Calculated properties

With r²SCAN+rVV10, we obtain for La3Mg2P2Se2 [R-3m, no. 166] a magnetization M of 0.00 μB/atom.

With r²SCAN+U, we obtain for Na2MgMnF6 [P21/c, no. 14] (remark: the magnetic order is undecided) a magnetization M of 0.50 μB/atom.

With r²SCAN+rVV10, we obtain for orthorhombic perovskite PrRhO3 (remark: 4f moments left out) a magnetization M of 0.00 μB/atom.

Calculations on Y2Sc2Te2Se3S2 [P-1, no. 2] with r²SCANh yield a magnetization M of 0.00 μB/atom.

Calculations on Zr5Al2B8 [P-3m1, no. 164] with r2SCAN (remark: the magnetic order is undecided) yield a magnetization M of 0.04 μB/atom.

Calculations on ordered Mg0.5Hg0.25Zn0.25Sb [Pc, no. 7] with r2SCAN yield a magnetization M of 0.00 μB/atom.

With r²SCAN+rVV10, we obtain for LaSeS [P21/c, no. 14] a magnetization M of 0.00 μB/atom.

Calculations on Ca2BiTaO6 [P21, no. 4] with r2SCAN yield a magnetization M of 0.00 μB/atom.

With r2SCAN, we obtain for Ti2InB2 [P-6m2, no. 187] a magnetization M of 0.00 μB/atom.

Calculations on K2TaAsO6 [Fm-3m] with r2SCAN yield a magnetization M of 0.00 μB/atom.

Calculations on CuAu3Ga2Al2Te8 [P-4, no. 81] with r²SCAN+rVV10 yield a magnetization M of 0.00 μB/atom.

With r2SCAN, we obtain for NiBeP [F-43m] a magnetization M of 0.00 μB/atom.

Calculations on K2SrSnSeS3 [Cc, no. 9] with r2SCAN yield a magnetization M of 0.00 μB/atom.

Calculations on B2O3 (boron oxide) [Cc, no. 9] with HSE06 yield a magnetization M of 0.00 μB/atom.

Calculations on As2O3 (arsenic trioxide) [R3c, no. 161] with r2SCAN yield a magnetization M of 0.00 μB/atom.

Calculations on WCoB [Pnma] with r2SCAN yield a magnetization M of 0.00 μB/atom.